Mg2ZnS3 (space group Cc) by r²SCAN => magnetic moment per atom 0.00 μ_B/atom
SnTi<sub>5</sub> (space group P2<sub>1</sub>/m), (100)-oriented surface by r²SCAN => γ<sub>surf</sub> 1.67 J m-2
Na<sub>8</sub>As<sub>2</sub>Se (space group C2/m), (201)-oriented surface by r2SCAN+rVV10 => γ<sub>surf</sub> 0.32 J m-2
ErAsTe (space group Pnma) by vdW-DF-cx (remark: 4f levels left out) => computed bandgap energy 0.23 eV
In<sub>2</sub>Sb<sub>2</sub>Te<sub>5</sub> (space group P-3m1) by vdW-DF-cx => formation energy -0.15 eV/atom
Al<sub>3</sub>PtSc<sub>3</sub>Si<sub>2</sub> (space group P-62m) by r²SCAN => mean atomic volume 17.1 Å3/atom
MnCo3Ge2 (space group P-3m1), (10-12) surface by r²SCAN => γ<sub>surf</sub> 1.59 J m-2
PbNb6S8 (space group P-3) by r²SCAN => modulus of elasticity in shear 64 GPa, Young modulus 160 GPa
A15 IrTi<sub>3</sub>, (310)-oriented surface by r²SCAN => γ<sub>surf</sub> 2.29 J m-2
Fe<sub>4</sub>ZrSi<sub>2</sub> (space group Pnnm) by r²SCAN => mass density 6.55 g/cm3, energy relative to competing phases 19 meV/atom, atomization energy per atom 5.22 eV/atom, density of states at the Fermi energy 0.53 per eV per atom; vs experiment: Fe4ZrSi2 (P42/mnm): density = 6.63 g/cm³
AgTe<sub>5</sub> (space group Cmcm) by r2SCAN+rVV10 => mass density 7.00 g/cm3, energy relative to competing phases 21 meV/atom, atomization energy per atom 2.59 eV/atom, density of states at the Fermi energy 0.53 per eV per atom
Be<sub>5</sub>Rh<sub>6</sub>Nb (space group Immm), compare: mixture by RPBE => volume calculated with the RPBE functional 12.01 Å3/atom, formation energy computed using the RPBE functional -0.607 eV/atom
Sn<sub>2</sub>Te<sub>3</sub> (space group P-31m) by r2SCAN+rVV10 => bulk modulus B<sub>0</sub> 20 GPa
Ga<sub>2</sub>Mn (space group P4/mmm) by r2SCAN, harmonic => r2SCAN frequency of the lowest optical mode at Γ (negative values denote imaginary frequencies) 94 cm⁻¹, highest Γ-point phonon frequency without LO-TO splitting (r2SCAN) 229 cm⁻¹, softest cell-doubling zone-boundary phonon in r2SCAN (imaginary frequencies given as negative) 45 cm⁻¹, r2SCAN most negative phonon frequency (0 if no imaginary modes) 0 cm⁻¹, maximum phonon energy ħω_max (r²SCAN) 261 cm⁻¹, mean vibrational frequency from the r²SCAN functional 154 cm⁻¹
Cr<sub>2</sub>CdSeS<sub>3</sub> (space group Imm2) by HSE06 => formation energy -0.96 eV/atom
Co<sub>12</sub>NdB<sub>6</sub> (space group R-3m) by r²SCAN => formation energy -0.24 eV/atom
sodium sulfide (Na<sub>2</sub>S) (space group P6<sub>3</sub>/mmc) by r²SCAN => magnetic moment per atom 0.00 μ_B/atom
elpasolite Cs2NaScF6 (space group Fm-3m) by r²SCAN => formation energy -3.59 eV/atom
cobalt dioxide (CoO<sub>2</sub>) (space group C2/m) by r2SCAN+U => energy of the lowest non-altermagnetic order relative to the lowest altermagnetic order -12.9 meV per magnetic atom
BeSr<sub>2</sub>O<sub>3</sub> (space group Cmce) by HSE06 => computed bandgap energy 5.50 eV
AlRb<sub>6</sub>Sb<sub>3</sub> (space group P2<sub>1</sub>/m) by diffusion Monte Carlo on cohesion (with LDA's fixed nodes) => diffusion Monte Carlo cohesive energy 2.12 eV/atom
La7Mo7O30 (space group R-3) by r2SCAN+U => mean atomic volume 13.2 Å3/atom
Ga<sub>2</sub>Ni<sub>9</sub>Fe (space group P4/mmm) by r²SCAN => mass density 9.10 g/cm3, energy relative to competing phases -1 meV/atom, atomization energy per atom 4.58 eV/atom, density of states at the Fermi energy 0.46 per eV per atom
Pd<sub>4</sub>SrSi (space group P6/mmm), (10-11)-oriented surface by r²SCAN => work function Φ 3.59 eV